DFT results

Q: What does r²SCAN+rVV10 give for the etch step (*NH)2(*O)Si(OH) + HCl(g) → (*NH)2SiCl(OH) + *OH (HCl breaking the Si-O back bond) on a-Si2N2O (1.7 NH2 nm⁻², 3.4 OH nm⁻², 3.4 NH nm⁻²) (at the Si atom initially bonded to two O (1.62, 1.66 Å) and two N (1.70, 1.73 Å), 1.66 Å bond cleaved, 1.18 nm² surface cell) (remark: one patch of a glass that a learned potential made; one site of one small amorphous model; the saddle covers only a later part of the step; the surface is metastable, as it has a lower form)?
A: The ZPE correction to E_TS (referenced to the separated reactants) is 0.13 eV.